With rSCAN, we obtain for monoclinic Ga4P2AsSb (Cm) a calculated band gap of 0.45 eV. With r²SCAN+rVV10, we obtain for MoWTe2Se2 (P3m1) (1 + 1 superlattice) a calculated band gap of 0.79 eV. Calculations on tetragonal HfZrSnSiO8 (I-4m2) ((1,1) superlattice) with LDA yield a calculated band gap of 3.47 eV. With GW (G0W0@PBE), we obtain for CuAu-ordered GaAs0.5P0.5 (P-4m2) ((1,1) superlattice) a calculated band gap of 1.60 eV. Experiment gives GaAs0.5P0.5 (alloy, F-43m) a band gap of 2.05 eV.